Computed values

According to r2SCAN, YPd7Au4 (P-1) has a states at Fermi level with spin-orbit coupling of 0.31 per eV per atom.
According to r2SCAN, Sc2IrPtGa4 (Amm2) has a states at Fermi level with spin-orbit coupling of 0.49 per eV per atom.
At the r²SCAN+rVV10 level, Ba6Bi3O (Cmc21) shows a states at Fermi level with spin-orbit coupling of 0.29 per eV per atom.
At the r2SCAN level, Ti5AlSn2 (I4/mcm) shows a states at Fermi level with spin-orbit coupling of 0.87 per eV per atom.
According to r2SCAN, NpMn2 (Fd-3m) has a states at Fermi level with spin-orbit coupling of 1.07 per eV per atom.
At the r²SCAN+rVV10 level, Ti4VTe8 (R-3m) shows a states at Fermi level with spin-orbit coupling of 0.54 per eV per atom.
According to r2SCAN, Hf2Cu2GeSiAs2 (P-4m2) has a states at Fermi level with spin-orbit coupling of 0.14 per eV per atom.
According to r2SCAN, Pd2Pt2Sn (C2/m) has a states at Fermi level with spin-orbit coupling of 0.56 per eV per atom.
According to r2SCAN, La2Rh3SnGe4 (P-4m2) has a states at Fermi level with spin-orbit coupling of 0.40 per eV per atom.
According to r²SCAN+rVV10, Cs3Pb4Cl12 (Im-3) has a states at Fermi level with spin-orbit coupling of 0.17 per eV per atom.
At the r2SCAN level, LiTi2CoIr2Al2 (P-4m2) shows a states at Fermi level with spin-orbit coupling of 0.58 per eV per atom and a cohesive energy with spin-orbit coupling of 5.27 eV/atom.
At the r2SCAN level, Y2IrPtIn4 (Amm2) shows a states at Fermi level with spin-orbit coupling of 0.49 per eV per atom.
According to r2SCAN, Ce2NpHfN4 (P2/m) has a states at Fermi level with spin-orbit coupling of 0.66 per eV per atom.
At the r2SCAN level, Au5Ge (Cmmm) shows a states at Fermi level with spin-orbit coupling of 0.25 per eV per atom.
At the r2SCAN level, Hf2ZrTaFe8 (P3m1) shows a states at Fermi level with spin-orbit coupling of 0.58 per eV per atom and a cohesive energy with spin-orbit coupling of 5.35 eV/atom.
According to r2SCAN, Ta2PdPt6 (C2/m) has a states at Fermi level with spin-orbit coupling of 0.48 per eV per atom.